First-principles data

DFT (r2SCAN) gives a free-standing [100] NW (diameter 0.43 nm) of Ir (Fm-3m, no. 225) (4 atoms/cell) (remark: magnetic here, unlike the bulk, perhaps spuriously) a mean change in bond length on relaxing from the ideal cut of -3.6 % and a largest distance between nuclei across the wire of 2.6 Å.

DFT (r2SCAN) predicts that a free-standing [110] NW (diameter 0.61 nm) of Al3Ti (I4/mmm, no. 139) (D022 structure, 10 atoms per repeat, as Al7Ti3) (remark: magnetic here, unlike the bulk, perhaps spuriously) has a mean change in bond length on relaxing from the ideal cut of -2.3 % and a largest distance between nuclei across the wire of 5.7 Å.

DFT (r2SCAN) gives a free-standing [100] NW (diameter 1.27 nm) of Al (Fm-3m, no. 225) (32 atoms/cell) a mean change in bond length on relaxing from the ideal cut of -0.6 % and a largest distance between nuclei across the wire of 11.4 Å.

DFT (r2SCAN) gives a free-standing [0001] NW (diameter 0.79 nm) of Pd2Si (P-62m, no. 189) (12-atom Pd8Si4 repeat unit) a mean change in bond length on relaxing from the ideal cut of -2.0 % and a largest distance between nuclei across the wire of 6.4 Å.

DFT (r2SCAN) predicts that a free-standing [100] NW (diameter 0.75 nm) of Mo (Im-3m, no. 229) (9 atoms/cell) (remark: magnetic here, unlike the bulk, perhaps spuriously) has a mean change in bond length on relaxing from the ideal cut of -3.4 % and a largest distance between nuclei across the wire of 5.7 Å.

DFT (r2SCAN) gives a free-standing [110] NW (diameter 0.47 nm) of MoSi2 (I4/mmm, no. 139) (6-atom Mo2Si4 repeat unit) (remark: partly reconstructed from the ideal cut; magnetic here, unlike the bulk, perhaps spuriously) a mean change in bond length on relaxing from the ideal cut of -0.8 % and a largest distance between nuclei across the wire of 3.2 Å.

DFT (r2SCAN) predicts that a free-standing [0001] NW (diameter 0.87 nm) of TaN (P-6m2, no. 187) (16-atom Ta8N8 repeat unit) (remark: magnetic here, unlike the bulk, perhaps spuriously) has a mean change in bond length on relaxing from the ideal cut of -2.6 % and a largest distance between nuclei across the wire of 8.0 Å.

DFT (r2SCAN) predicts that a free-standing [100] NW (diameter 0.64 nm) of PtSi (Pnma, no. 62) (12-atom Pt6Si6 repeat unit) (remark: partly reconstructed from the ideal cut) has a mean change in bond length on relaxing from the ideal cut of -3.1 % and a largest distance between nuclei across the wire of 5.0 Å.